| crystal | space group | method | result |
|---|---|---|---|
| BaSeO3 | P21/m | r²SCAN shifted to the HSE06 gap | refractive index at 589 nm at 17° to the c axis 1.76; nb(589 nm) 1.88; index of refraction at 34° to the a-axis for a wavelength of 589 nm 1.90 |
| Mg3PdIn3Ge2 | P-62m, No. 189 | r2SCAN | spectral extent of optical hyperbolicity 0.00 eV; absorptive part ε2 of the interband dielectric function averaged from 800 to 2500 nm 35 |
| Y4SiPS2 | P2/m, No. 10 | r2SCAN | elastic tensor component C46 17.2 GPa |
| LaCuSiN | P4/nmm, No. 129 | r2SCAN | abs(CQ) for Cu 13.3 MHz; highest-frequency Cu NQR line 6.66 MHz; main component Vzz of the EFG tensor at Si -1.30 ×10²¹ V/m²; asymmetry parameter of the electric field gradient at Si 0.00; main component Vzz of the EFG tensor at N 0.08 ×10²¹ V/m²; asymmetry parameter of the electric field gradient at N 0.00 |